DFT results

Co2ZrSnH6 (Amm2, no. 38), +1.6% biaxial strain in the (001) plane by PBEsol → net magnetic moment μ 0.04 μB/atom
Gd2Pd2Bi (P4/mbm) by PBE+U → net magnetic moment μ 2.95 μB/atom